Simulation summary

rev-vdW-DF2 gives Si(CH3)2(CHCH2) on the (101) face of Al/Cu-terminated θ-CuAl2 a minimum adsorbate–surface C–Al distance of 2.01 Å, a minimum adsorbate–surface Si–Cu distance of 2.55 Å, a minimum adsorbate–surface Si–Al distance of 2.65 Å, a C-C bond length of the adsorbed species of 1.54 Å and a r_max(C–Si), adsorbate-internal bonds of 1.90 Å. rev-vdW-DF2 predicts that CCCC(C)O adsorbed on Al/Cu-terminated η2-CuAl(001) (axes b < c < a) (remark: the surface itself rearranges) has a minimum adsorbate–surface C–Al distance of 1.97 Å, a minimum adsorbate–surface C–Cu distance of 1.92 Å, a minimum adsorbate–surface O–Al distance of 1.82 Å, a max. C-C bond length (adsorbate) of 1.45 Å and a d_C–O of the adsorbed species of 1.33 Å. rev-vdW-DF2 gives CH3 adsorbed on Al-terminated Al3Ti(110) precovered with 10.7 C per nm² (lateral cell area: 1.4 nm²) (remark: the surface itself rearranges; the layer rearranges into a lower form than its reference; the layer has a lower arrangement that the search missed; may include a further rebuilding of the surface) a minimum adsorbate–surface C–Al distance of 1.97 Å and a d_C–H of the adsorbed species of 1.10 Å. rev-vdW-DF2 gives adsorbed CH2N on Al-terminated Ni2Al3(10-11) a minimum adsorbate–surface C–Al distance of 2.03 Å, a minimum adsorbate–surface N–Al distance of 1.92 Å, a d_C–H of the adsorbed species of 1.10 Å and a d_C–N of the adsorbed species of 1.51 Å. rev-vdW-DF2 predicts that adsorbed CH2N on Al-terminated NiAl(100) has a minimum adsorbate–surface C–Al distance of 2.09 Å, a minimum adsorbate–surface N–Al distance of 1.86 Å, a r_max(C–H), adsorbate-internal bonds of 1.11 Å and a d_C–N of the adsorbed species of 1.46 Å.